Simulation summary

- IrNi3 (110) (space group P4/mmm), 7.3 Å thick film: DFT (PBEsol) vacuum work function 5.25 eV
- Y4Al5Zn (space group Amm2): r2SCAN meta-GGA average distance d_avg from Zn to the 2 nearest atoms 2.581 Å
- In4GaTe3Se2 (space group Cm), neutral V_Te defect (site 2 of 3), 30-atom host supercell: DFT (PBEsol) average outward breathing displacement of the defect's nearest neighbours -0.584 Å, largest displacement of a host atom 3.020 Å
- Ca7Sn2GeN2 (space group Cmmm), neutral Sn_Ca defect (site 1 of 4), 24-atom supercell, elemental reference states: MS1 (remark: doubtful: it includes the strain energy of another functional's geometry) formation enthalpy 1.33 eV
- Cd6ZnS2Se5 (space group R3m), neutral Zn-on-Cd antisite (site 1 of 6), 42-atom cell, from the pure elements: DFT-LDA (remark: doubtful: it includes the strain energy of another functional's geometry) formation enthalpy 0.07 eV
- SrCa7 (space group Fm-3m), Ba_Sr defect, 1 out of 4: HSE12 density of electronic states g(E) within roughly 0.4 eV on either side of the Fermi level 0.872 states/eV per atom
- BeZnSe2 (space group P-4m2), S_Se defect, 1 out of 16: HISS theoretical width of the largest electronic gap close to EF 3.856 eV, theoretical energy separation between the highest filled and lowest empty states 3.856 eV
- ZrNi2In5 (space group I4/mmm), (100) surface, 4.3 Å film: HSE06 hybrid DFT vacuum work function 4.07 eV
- In2GaAsSb2 (100) (space group I-4m2), 8.8 Å thick film: mBEEF ionization potential 4.90 eV
- La2Ni3ZnSi4 (space group P-4m2), neutral Si_i defect, 30-atom host supercell: r2SCAN meta-GGA density of electronic states g(E) within roughly 0.4 eV on either side of the Fermi level 0.331 states/eV per atom
- TiPtTe4 (space group P-3m1), Sb_Te defect (next to 3 Ti), 1 out of 16: BEEF-vdW substitutional energy 0.85 eV
- Zr3ZnO (110) (space group Cmcm), 9.7 Å thick film: DFT-LDA (remark: doubtful: it includes the strain energy of another functional's geometry) surface energy per unit area 2.31 J m⁻²